First-principles data

| formula | case | method | remark | shortest bond length Al-Al [Å] | longest bond length Al-Al [Å] | bond length Al-Cl (to the adsorbate) [Å] |
|---|---|---|---|---|---|---|
| bare Al(111) | surface Al atom (bonded to 6 Al, and to Cl of the adsorbate; 0.3 Å above the adsorbate-free surface's top heavy atom) beside the adsorbed product of the step MoCl5 → MoCl4* + Cl*, coverage 0.91 per nm² | r²SCAN+rVV10 | the product may have lower forms | 2.82 | 2.87 | 2.18 |